Ti$_{4}$CoCu$_{3}$ [Pmm2, orthorhombic] was studied in DFT (r2SCAN), where its ΔE$_{f}$ equals -0.1 eV per atom.
CoFe [P$\bar{3}$m1, trigonal] was studied in DFT (LDA) (remark: doubtful: it includes the strain energy of another functional's geometry), where its ΔE$_{f}$ equals 0.1 eV per atom.